Computed values

[PET-MAD-S 1.6 (machine-learned potential)] Ga₁₃C₂ (space group R3̄m, rhombohedral): elastic constant C44 = 30.68 GPa, Poisson's ratio (Hill average) = 0.277, longitudinal speed of sound in a polycrystal = 4.738 km/s, transverse speed of sound in a polycrystal = 2.631 km/s, elastic Debye temperature = 324.3 K
[r²SCAN+D3(BJ)] ordered In₀.₅Ga₀.₅Se (space group C2/m, monoclinic) (remark: doubtful: it includes the strain energy of another functional's geometry): energy of formation = -0.61 eV per atom
[DFT-PBE] ZnTe (space group F4̄3m, cubic), In atom occupying a Zn lattice site, 1 out of 16: lattice constant a = 6.233 Å, mean distance from the doped site to its 4 nearest neighbours = 2.940 Å, change in volume per atom = 2.599 %
[revTPSS] Bi₃PdPt₃Sb₅ (space group P1, triclinic) (remark: doubtful: it includes the strain energy of another functional's geometry): energy of formation = -0.33 eV per atom
[DFT-r2SCAN] AgW₂(001) slab (space group Fmmm, orthorhombic), 6.9 Å thick film: surface energy = 4.03 J/m²
[SevenNet-0 (machine-learned potential)] IrCuO₃ (space group R3̄c, rhombohedral): shear modulus (Hill average) = 36.19 GPa, Young's modulus (Hill average) = 102.9 GPa, elastic constant C11 = 312.5 GPa, elastic constant C12 = 248.8 GPa, elastic constant C13 = 190.4 GPa, elastic constant C33 = 210.8 GPa
[DFT-PBEsol] zincblende ZnO(110) slab, 11.3 Å thick film: surface energy = 1.04 J/m²
[DFT-PBE] beta-brass (ZnCu), (110) surface, 12.4 Å thick film: computed band gap = 0.00 eV [lab value: bulk ZnCu (Pm-3m): band gap = 0 eV (metallic, no gap)]
[DFT-PBEsol] ZnBa₂O₃(001) slab (space group C2/c, monoclinic), 12.4 Å thick film: mean distance to the nearest neighbour = 2.157 Å, distance between the film's outermost nuclei = 11.23 Å, shortest distance between two atoms = 1.918 Å
[MACE-MPA-0+D3(BJ) (machine-learned potential)] ordered Al₀.₅In₁.₅BPAs₂ (space group C2, monoclinic): shear modulus (Hill average) = 26.88 GPa, Young's modulus (Hill average) = 71.78 GPa, highest zone-centre vibration of the computed cell = 398.3 cm⁻¹, energy of mixing from In2BPAs2 and Al2BPAs2 in the I-4m2 structure = 8.256 meV/atom
[DFT-PBEsol] NbWSi₄(001) slab (space group I4₁/amd, tetragonal), 16.0 Å thick film: surface energy = 2.42 J/m²
[DFT-r2SCAN] Sn₂CdBeP₄ (space group I4̄, tetragonal), In atom occupying a Sn lattice site (site 1 of 2), 1 out of 8: substitution energy = 0.27 eV